DFT results

Nb5Cu (space group P4/mmm); HSE06; computed band-gap energy 0.00 eV
Nb2Hf2GeSi (space group P4mm), keeping the Nb2Ti2GeSi lattice; HSE06; min. optical phonon freq. at Γ (imag. as negative) 109.0 cm-1
In3Al2P4Sb (space group Imm2), ε_[100] = -0.8%, uniaxial; r2SCAN; computed minimum direct band gap 0.968 eV
Ti2RhC (space group P6_3/mmc); PBEsol; bulk modulus 212 GPa
Ti2AlN (space group R3m); MVS; computed band-gap energy 0.00 eV; vs lab value: Ti2AlN (MAX phase, P63/mmc): band gap = 0 eV (a metal, no gap)
SrHSBr (space group P6_3mc); PBEsol (remark: doubtful: it relaxed to a cell whose proportions differ from the given one's by over 8%); min. optical phonon freq. at Γ (imag. as negative) 29.22 cm-1
BaPdZn2Al (space group Imm2), P = 2 GPa; HSE12s; DOS within ~0.2 eV of EF 0.464 states/eV per atom
ZrHf2S2Se4 (space group P-3m1); AK13; computed band-gap energy 0.87 eV